- CsRb$_2$LaF$_6$ (space group C2/m): r²SCAN formation enthalpy -3.49 eV/atom
- Ce$_3$NpO$_8$ (space group R-3m): r²SCAN+U formation enthalpy -3.74 eV/atom